First-principles data

formula & case & functional & remark & result \\
\hline
gas-phase dissociation Hf(SiMe3)Cl3 → HfCl3 + SiMe3 & - & ωB97M-V//ωB97X-D3(BJ) & not checked against measurements & bond dissociation energy (BDE) at 0 K 2.75 eV \\
SiO2 on Si(001) & Si dangling bond (backed by three Si, a model of the Pb1 centre) near the interface, 0.7 Å into the Si from interface 2 & hybrid DFT (HSE06) & one site in one model; one charge is only metastable; this method failed its lab check & vertical charge transition level above the Si VBM (charge +1 → 0) 0.15 eV; reorganisation energy released in charge state 0 after vertical charge transition from +1 0.29 eV; total mass-weighted displacement, +1/0 2.4 amu^½ Å \\
hydrogen interstitial (H_i) in a-In-Ga-Zn-O with In:Ga:Zn = 5:1:3 & 168-atom supercell, sample 5 & HISS + transition-state theory with r2SCAN prefactors & a learned potential made the glass; the activation energy is too high, to judge by measurements & E$_a$ of defect diffusion in charge state +1, 100–400 °C 1.69 eV; log10 of the pre-exponential factor of the diffusion coefficient in cm²/s, q = +1, from 100 to 400 °C -0.1 \\
bare Cu(111) versus bare amorphous HfO2 & initial uptake of HfCl4 with no inhibitor, precursor at 10 Pa & transition-state theory on rev-vdW-DF2//r2SCAN+rVV10 (no better than guessing on published processes) & this method missed its lab check on sticking probabilities; first steps on ideal surfaces, not a film's selectivity; one patch of a glass that a learned potential made; the limits are for a further step that takes 1 s or no time; this approach missed its lab check on selectivity; uptake on bare HfO2 may be too high & lower limit of log10 of the uptake rate on Cu(111) over that on bare HfO2 (150 °C) -8.8; lower limit of log10 of the uptake rate on Cu(111) over that on bare HfO2 (250 °C) -10.2; lower limit of log10 of the uptake rate on Cu(111) over that on bare HfO2 (350 °C) -11.1; upper limit of log10 of the uptake rate on Cu(111) over that on bare HfO2 (150 °C) 0.0; upper limit of log10 of the uptake rate on Cu(111) over that on bare HfO2 (250 °C) 0.0; upper limit of log10 of the uptake rate on Cu(111) over that on bare HfO2 (350 °C) -0.1 \\